Simulation summary

Within PET-OMat-S (machine-learned potential), HgMg7S6Se2 in P3m1 is found to have a bulk modulus of 51 GPa. CsRbCa2Sb2 in P4mm was studied in PET-OMat-S (machine-learned potential), where its bulk modulus equals 17 GPa. GaAl2P3 in P3m1 was studied in r2SCAN, where its bulk modulus equals 90 GPa. Within MACE-MPA-0 (machine-learned potential), Mn4Fe in I4/m (remark: doubtful: it relaxed to a cell whose proportions differ from the given one's by over 8%) is found to have a bulk modulus of 124 GPa. Ni2CuTi5 in Imm2 was studied in EAM (force field), where its bulk modulus equals 104 GPa. FeAg8 in I4/mmm was studied in PET-OMat-S (machine-learned potential), where its bulk modulus equals 85 GPa. Within r2SCAN, Ba2RuZnO6 in Fm-3m (remark: not the ground state) is found to have a bulk modulus of 141 GPa. MoPd7 in I4/mmm was studied in HSE06, where its bulk modulus equals 194 GPa.